DFT results

Calculations on an isolated Na atom on unsupported graphene with a divacancy whose rim has 4 C sites occupied by N (at its adsorption site) with r²SCAN+rVV10 (remark: this method missed its lab check) yield a distance from the sheet's mid-plane of 1.26 Å. With ωB97X-D3(BJ), we obtain for the transition state for gas-phase addition of N$_2$H$_4$ to MoO$_2$Br$_2$ to form MoO(NH$_2$NH)(OH)Br$_2$ (along the singlet reaction coordinate) a H-N distance (breaking bond) of 1.32 Å, a H-N Mayer bond order (breaking bond) of 0.37, a Mo-N distance (forming bond) of 2.15 Å, a Mo-N Mayer bond order (forming bond) of 0.99, a H-O distance (forming bond) of 1.18 Å and a H-O Mayer bond order (forming bond) of 0.54. With r²SCAN ΔSCF, we obtain for a Zn atom (neighbours O at 1.86, 1.87 and 2.04 Å; nearest metal Zn at 3.18 Å; 3.69 Å from the defect) at interstitial H (charge +1; as a hydroxyl; nearest metals Zn at 2.4 Å, Zn at 2.4 Å, In at 2.7 Å, In at 2.7 Å and In at 2.7 Å) in low-density non-crystalline InGaZnO$_4$ (mass density 5.24 g/cm³) (remark: not checked against measurements; a learned potential made the glass; without the cell's charged background, about 0.2 eV higher per unit of positive charge) a core-level Zn 2p binding-energy shift (relative to its element's mean in the defect-free film) of 0.35 eV. Calculations on the dissociation of adsorbed SiH$_3$SiH into adsorbed SiH$_3$ and SiH on Si-terminated hexagonal MoSi$_2$(10$\bar{1}$1) with harmonic transition-state theory on RPBE//rev-vdW-DF2 (remark: the surface itself rearranges; an earlier saddle may be higher) yield a log10 of the forward rate constant in s⁻¹ (200 °C) of 9.0, a log10 of the forward rate constant in s⁻¹ (300 °C) of 9.8 and a log10 of the forward rate constant in s⁻¹ (400 °C) of 10.3. With optB88-vdW//rev-vdW-DF2, we obtain for the elementary step SiH$_2$N(C(CH$_3$)(NCH$_3$))(CH$_3$)* → SiH$_2$* + Me-amd* on CoSi(100) with mixed Co/Si termination (Me-amd: N,N'-dimethylacetamidinate) (remark: not checked against measurements) a reaction energy (each species adsorbed separately) of 0.01 eV. Calculations on a Ru atom (in C9H10O3Ru; bonded to 4 C and O, and to 2 Ru of the surface) of reacted tricarbonyl(2,3-dimethylbutadiene)ruthenium (split into C8H10O2Ru (on Ru) and CO (on Ru)) on bare Ru(0001) (coverage 0.99 per nm²) with r²SCAN on r²SCAN+rVV10 geometries (remark: other products may be lower) yield a Bader charge of Ru (ground state) of 0.64 e, a Bader charge of Ru (with the core hole, counting its charge) of 0.26 e and an adsorbate's gain of Bader electrons with the core hole (which overstates the charge transfer) of 1.04. With HSE06 ΔSCF on r²SCAN+rVV10 geometries, we obtain for an O atom (in ClMoO2; bonded to Mo) of reacted MoO2Cl2 (split into ClMoO2 (on F, O and Zn) and Cl (on Zn)) on fluorinated wurtzite ZnO(10-10), with 11.9 F per nm² (surface coverage 0.75 nm⁻²) (remark: its lab check passed, but had no case like this; the surface is metastable, as it has a lower form; other products may be lower; less sure, as electrons probably drifted into a level that the hole pulls down) a core-level O 1s binding energy (from the vacuum level of the adsorbate-free surface, calibrated to one measured line) of 538.17 eV and a core-level O 1s binding-energy shift (relative to the substrate's own line) of 0.93 eV. Calculations on Ge on Pb's site in tetragonal PbTiO3 (P4mm) with G0W0@r²SCAN + r²SCAN relaxation energies (remark: a charge may not be stable; the host's gap is unsure; not converged with the cell's size; not checked against measurements) yield a transition level above valence band (+2/+1) of 1.37 eV and a transition level above valence band (+1/0) of 1.02 eV. Calculations on the reaction Si-C + NH3 → Si-NH2 + H-C of one molecule with one Si-C bond in amorphous SiOCN with 11% H (modelled as Si40O40N18C10H14) (mean over 3 typical bonds) with r²SCAN on r²SCAN+rVV10 geometries (remark: barely checked against measurements; the glass is a bond-switching model; probably about 0.2 eV too low, to judge by coupled cluster on molecules) yield a transition-state energy (relative to the free gas and the empty glass) of 2.46 eV. With r²SCAN+rVV10, we obtain for polar orthorhombic (Pca2_1) ZrO$_2$, Y on 6.25% of cation sites, Si on 3.12% of cation sites, compensating O vacancies on 1.56% of O sites (fully relaxed, single Zr$_{29}$Y$_2$SiO$_{63}$ SQS) a mean Bader charge of Y of 2.25 e, a mean Bader charge of Zr of 2.69 e, a mean Bader charge of Si of 3.30 e and a mean Bader charge of O of -1.36 e. With PBEsol ΔSCF on r²SCAN+rVV10 geometries, we obtain for a Cl atom (in AlCl2; bonded to Al; one of 2 alike) of the adsorbed product of the step Si-H* + AlCl3 → Si-AlCl2* + HCl on Si(100)-(2×1), with one H on each dimer atom (coverage 0.85 per nm²) (remark: its lab check passed, but had no case like this; the product may have lower forms) a core-level Cl 2p3/2 binding energy (from the vacuum level of the adsorbate-free surface, calibrated to one measured line) of 204.20 eV. With ωB97M-V//ωB97X-D3(BJ), we obtain for the gas-phase dissociation AlCpCl2⁺ → AlCl2 + Cp⁺ (remark: not checked against measurements) a dissociation energy at 0 K of 2.93 eV. Calculations on a single Ru adatom on Cu(111) with Mo in a quarter of its top layer with PBEsol (remark: not checked against measurements; the adatom is metastable, as it's lower once it enters or rearranges the surface; it may sink or react before it hops; the added element's arrangement is assumed) yield a hopping diffusion barrier in the easiest direction of 0.786 eV and a barrier for exchange with a surface atom of 0.721 eV. With transition-state theory with Eckart tunneling on ωB97M-V//ωB97X-D3(BJ), we obtain for the gas-phase reaction CoCp(CO)2 + Si(OH)(NH2)3 → Co(OSi(NH2)3)(CO)2 + CpH (second reactant: a molecular model of a silanol on nitride; surface modeled: silicon nitride) (remark: not checked against measurements; another of the model's groups binds in the highest saddle, which may lie too low; needs a change of spin, so may be far slower) a log10 of the rate constant in cm³ molecule⁻¹ s⁻¹ (100 °C, triplet path, high-pressure limit) of -25.3, a log10 of the rate constant in cm³ molecule⁻¹ s⁻¹ (200 °C, triplet path, high-pressure limit) of -23.2, a log10 of the rate constant in cm³ molecule⁻¹ s⁻¹ (300 °C, triplet path, high-pressure limit) of -21.7 and a log10 of the rate constant in cm³ molecule⁻¹ s⁻¹ (400 °C, triplet path, high-pressure limit) of -20.7. With ωB97M-V//ωB97X-D3(BJ), we obtain for the gas-phase dissociative ionization e⁻ + Rh(CO)(PMe3) → Rh(CO) + PMe3⁺ + 2 e⁻ (remark: not checked against measurements) a thermochemical threshold energy at 0 K of 9.50 eV. With ωB97M-V//ωB97X-D3(BJ), we obtain for gaseous WOCl4(PMe3) (name: tetrachlorooxo(trimethylphosphine)tungsten) a change in the cation's energy on relaxing from the neutral's geometry (the cation is in loosely held pieces) of -1.19 eV and a change in the anion's energy on relaxing from the neutral's geometry of -0.40 eV. Calculations on gaseous NbO(NH2)3 (name: triamidooxoniobium) with r²SCAN-D4//ωB97X-D3(BJ) (remark: not checked against measurements) yield an anion vertical detachment energy of 0.86 eV. With a mean-field microkinetic model on rev-vdW-DF2 (worse than guessing on published processes), we obtain for the thermal ALD cycle NbI$_5$ → purge → SiH$_4$ → purge → H$_2$ → purge for NbSi$_2$ on the Si-terminated (10$\bar{1}$2) surface of NbSi$_2$ (doses: 10 Pa for 2 s then 100 Pa for 10 s then 100 Pa for 10 s, with 5 s purges) (remark: this model missed its lab check; saturation is unsure, as dense layers rebuild the surface; etching; that may be false, as this functional puts deposition too far uphill; the amount may depend on the film's assumed reach) a net Nb growth per cycle (200 °C) of -5.0 atoms/nm², a net Si growth per cycle (200 °C) of -10 atoms/nm², a net Nb growth per cycle (300 °C) of -5.0 atoms/nm², a net Si growth per cycle (300 °C) of -10 atoms/nm², a net Nb growth per cycle (400 °C) of -5.0 atoms/nm² and a net Si growth per cycle (400 °C) of -10 atoms/nm². Calculations on SiI$_3$OCH$_3$(ads) → SiI$_2$OCH$_3$(ads) + I(ads) on Si-terminated TaSi$_2$(10$\bar{1}$2) with optB88-vdW//rev-vdW-DF2 (remark: not checked against measurements; the surface itself rearranges) yield a reaction energy (each species adsorbed separately) of -1.68 eV. Calculations on an In atom (bonded to 5 O and 1 H; to 6 O without the defect; 1.95 Å from the defect) at an O vacancy holding one H (charge +1; as H on metal; the missing O was bonded to 2 In and 1 Zn; nearest metals Zn at 1.8 Å, In at 2.0 Å, In at 2.3 Å, In at 3.3 Å and Zn at 3.5 Å) in amorphous 2:1:3 indium-gallium-zinc oxide with r2SCAN (remark: such values missed their lab check, which had only other elements; a learned potential made the glass) yield a quadrupole coupling C_Q of ¹¹⁵In of 228 MHz and a field-gradient asymmetry η of 0.36. Calculations on a Zn atom (bonded to 4 O; 3.57 Å from the defect) at an O vacancy (charge 0; the missing O was bonded to 1 In, 1 Ga and 2 Zn; nearest metals Zn at 1.6 Å, In at 1.9 Å, Zn at 2.3 Å, Ga at 2.5 Å and Zn at 3.2 Å) in amorphous 1:1:2 indium-gallium-zinc oxide with HSE06 on r²SCAN geometries (remark: such values missed their lab check; a learned potential made the glass; it may ionize in a larger cell; includes a lasting rearrangement of the glass; the sign means little, as η is near 1) yield a quadrupole coupling C_Q of ⁶⁷Zn of -17.5 MHz. Calculations on the reaction Rh(C2H4)(Cp)* → Rh(C2H4)* + (Cp)* on Rh(111) with rev-vdW-DF2 (remark: DFT didn't follow the whole path) yield a Rh-C distance in the transition state (breaking bond) of 2.19 Å, a magnitude of the transition state's imaginary frequency (rigid slab) of 63 cm-1, a net Bader charge on the adsorbate in the transition state of -0.20 e and a zero-point correction to the forward barrier of 0.00 eV. Calculations on a free pair of neutral silicon and iron atoms (b = 0 trajectory on the lowest electronic state found, as a function of relative translational energy) with scalar-relativistic LDA (remark: not checked against measurements) yield a distance of closest approach (at 1 eV) of 1.511 Å, a distance of closest approach (at 3 eV) of 1.446 Å, a distance of closest approach (at 10 eV) of 1.301 Å, a distance of closest approach (at 30 eV) of 1.102 Å, a distance of closest approach (at 100 eV) of 0.877 Å and a distance of closest approach (at 300 eV) of 0.668 Å. With harmonic transition-state theory on RPBE//rev-vdW-DF2, we obtain for the decomposition of surface-bound SiH$_4$ to surface-bound SiH$_3$ and hydrogen adatom on Mo(110) (remark: it probably has a faster way to split; no saddle was found on the path) a log10 of the forward rate constant in s⁻¹ (200 °C) of 13.0, a log10 of the forward rate constant in s⁻¹ (300 °C) of 13.1, a log10 of the forward rate constant in s⁻¹ (400 °C) of 13.1, a log10 of the backward rate constant in s⁻¹ (300 °C, per site at unit coverages) of 9.5 and a log10 of the reaction probability per collision from the gas (300 °C) of 0.0. Calculations on the oxygen-hydrogen pair ($\mathrm{O_{N}}$–$\mathrm{H_{i}}$) in wurtzite aluminum nitride (charge 0, Cs symmetry, local vibrational mode: the 2nd highest of 3) with PBEsol at r²SCAN's lattice yield a harmonic wavenumber of 1469 cm-1. With CCSD(T)//ωB97X-D3(BJ), we obtain for gaseous CoBr3 (name: cobalt tribromide) (remark: not checked against measurements; not a one-electron transition, so may not be a spectrum's first strong band) a vertical electron affinity of 4.14 eV and an anion vertical detachment energy of 4.76 eV. With HISS, we obtain for an O vacancy holding one H in amorphous Ga-Zn oxide (Ga:Zn = 1:1) (24 sampled sites that can trap electrons, Fermi level at the conduction band minimum) (remark: a learned potential made the glass; not checked against measurements) a share of sites whose stable charge is -1 of 71 % and a share of sites whose stable charge is +1 of 29 %. With r2SCAN, we obtain for polar orthorhombic (Pca2_1) ZrO$_2$, Al on 6.25% of cation sites, Ga on 6.25% of cation sites, compensating O vacancies on 3.12% of O sites (fully relaxed, single Zr$_{28}$Al$_2$Ga$_2$O$_{62}$ SQS) (remark: not checked against measurements; the polar phase is strongly distorted) a Hill bulk modulus of 178 GPa and a Hill shear modulus of 73 GPa. Calculations on the AlF + OH⁺ product channel in the gas-phase dissociation of AlF(OH)⁺ with ωB97M-V//ωB97X-D3(BJ) (remark: not checked against measurements) yield a dissociation energy at 0 K of 8.23 eV. With PBE0-D3(BJ), we obtain for the gas-phase reaction Ru(C4H6)(CO)3 → Ru(CO)3 + butadiene (C4H6: butadiene) (remark: not checked against measurements) a bond dissociation enthalpy at 298 K of 271.8 kJ/mol and a reaction entropy at 298 K and 1 bar of 204 J/(mol K). With r²SCAN+rVV10, we obtain for the reaction Si-CH3 + HCl → Si-Cl + CH4 of one molecule with one Si-CH3 bond in organosilicate glass (SiCOH) with CH3/Si = 2/3 (Si$_{27}$C$_{18}$O$_{45}$H$_{54}$ model) (attack at the Si of one SiO3C1 unit, 1.85 Å bond picked for low final-state energy, leaving C attached to 3 H and 1 Si at 111°, 111° and 111° to this bond) (remark: barely checked against measurements; the glass is a bond-switching model; probably about 0.2 eV too low, to judge by coupled cluster on molecules) a transition-state energy (relative to the free gas and the empty glass) of 1.70 eV and an activation barrier (from the molecule's lowest state beside the bond) of 1.99 eV. With PBEsol, we obtain for lithium tantalate (LiTaO$_3$) (R3c) (LiNbO$_3$-type, uniaxial compression along [10$\bar{1}$0], other stress components relaxed) (remark: not checked against measurements; in r2SCAN an instability sets in before the peak) an ideal compressive strength (first peak of the true stress) of 48.9 GPa and an engineering compressive strain at the peak stress of 20 %.